r2SCAN run on zinc-blende GaSb (space group F-43m), (110) surface, 8.8 Å film finished: conduction band minimum below the vacuum level = 3.99 eV [observed: electron affinity = 4.06 eV (single crystal, (110) face, photoelectric threshold minus gap)]
HSE06@PBE run on WMoS2Se2 (space group Pm), sheet, 1L (remark: doubtful) finished: conduction band minimum below the vacuum level = 3.84 eV
PBEsol+D3(BJ) run on SnSSe (space group P2_1/m), sheet, 1L finished: conduction band minimum below the vacuum level = 5.13 eV
PBEsol run on Mg3Zn2O5 (space group Immm), (001) surface, 15.0 Å film finished: conduction band minimum below the vacuum level = 2.97 eV
r2SCAN+D4 run on BiSbTe3 (space group P2/m), sheet, 1L finished: conduction band minimum below the vacuum level = 4.15 eV
HSE06 run on Cd3SeTe2 (space group I-4m2), (100) facet, 4.5 Å thick film finished: conduction band minimum below the vacuum level = 3.25 eV
HSE06 run on InGaAl3As5 (space group R3m), (11-20) facet, 6.2 Å thick film finished: conduction band minimum below the vacuum level = 4.68 eV
PBE run on InTaS2Se2 (space group P2_1/c), (001) facet, 6.3 Å thick film finished: conduction band minimum below the vacuum level = 4.88 eV